crystal	space group	functional	result
BaAuAl2 intermetallic	Cmcm	r2SCAN	elastic constant (C44) 22.0 GPa; elastic constant (C55) 49.6 GPa; elastic constant (C66) 18.8 GPa
MgSc2V2O8	C2	r²SCAN+U	elastic constant (C11) 281 GPa; elastic constant (C12) 65.3 GPa; elastic constant (C13) 88.1 GPa; elastic constant (C22) 129 GPa; elastic constant (C23) 78.2 GPa; elastic constant (C33) 242 GPa
Ca3YZr2N6	C2/m	r2SCAN	elastic constant (C11) 311 GPa; elastic constant (C12) 92.6 GPa; elastic constant (C13) 77.6 GPa; elastic constant (C22) 311 GPa; elastic constant (C23) 77.5 GPa; elastic constant (C33) 286 GPa
LiZn(CO3)(OH)	Pmn21	r2SCAN	elastic constant (C44) 23.8 GPa; elastic constant (C55) 5.6 GPa; elastic constant (C66) 7.6 GPa
LaMnZn11 intermetallic	C2/m	r2SCAN	elastic constant (C44) 81.3 GPa; elastic constant (C55) 53.8 GPa; elastic constant (C66) 48.1 GPa; elastic constant (C15) 0.3 GPa; elastic constant (C25) 2.5 GPa; elastic constant (C35) -5.3 GPa
CaTi2WO8	C2/m	r2SCAN	elastic constant (C46) 1.2 GPa
Ti4In2BN	P-3m1	r2SCAN	elastic constant (C11) 251 GPa; elastic constant (C12) 85.3 GPa; elastic constant (C13) 60.0 GPa; elastic constant (C33) 250 GPa; elastic constant (C44) 88.1 GPa; elastic constant (C14) -0.5 GPa
titanium aluminum oxide Ti3AlO	Cmcm	r2SCAN	elastic constant (C11) 270 GPa; elastic constant (C12) 111 GPa; elastic constant (C13) 114 GPa; elastic constant (C22) 264 GPa; elastic constant (C23) 88.4 GPa; elastic constant (C33) 238 GPa